[HSE06] Ge2Si5C (#8), (010)-oriented surface, 3.7 Å film: calculated minimum vertical band gap = 0.901 eV